At the MACE-MPA-0 (machine-learned potential) level, O1 Si3 Ti4 in Cmmm shows a formation energy from the elements of -0.86 eV atom⁻¹. According to HSE06+BSE, krypton (Kr) in Fm-3m (at 4 GPa) has an extinction coefficient k at 193 nm of 0.000. According to DFT-LDA, Ba6 Mg1 O2 Pb1 in Fm-3m (under biaxial strain of +2% in the (001) plane) has a calculated bandgap of 0.00 eV. According to SCAN, Li1 Mg1 Na1 Se4 Zr1 in P2/m has a calculated bandgap of 0.89 eV. At the DFT (PBEsol) level, Sr2Nb3O8 in C2/m (remark: doubtful: a missing or small moment may come from starting with too little spin, or none) shows a D(E) averaged from about 0.4 eV below to about 0.4 eV above E_F of 0.298 states/eV per atom. According to PET-OMat-S (machine-learned potential), Pd4Co4Si3Ge in I4mm has a cell volume per atom of 13.1 Å^3/atom. According to MEAM (force field), Mn2Fe3Ni3 in R-3m (remark: without LO-TO splitting) has an ω_max(Γ) of 259 cm-1. According to HSE06 hybrid DFT, Li2 Pb2 Se3 in C2/m (lattice fixed to that of Li2Sn2Se3) has a calculated E_g (direct) of 1.212 eV. At the HSE06 hybrid DFT level, Cu1 Ge2 La1 Zn1 in I-4m2 shows a calculated bandgap of 0.00 eV. At the HSE06 hybrid DFT level, HfPdAgAl in P42/mmc (remark: doubtful: it includes the strain energy of another functional's geometry) shows an energy relative to the F-43m ordering of 11.56 meV/atom. At the rVV10 level, C2H7N3O2 in P-1 (at 4 GPa) (remark: doubtful) shows an orientationally averaged effective hole mass (harmonic average) of 2.755 m0. According to AM05, V3 Zn1 in Pm-3m has a calculated bandgap of 0.00 eV.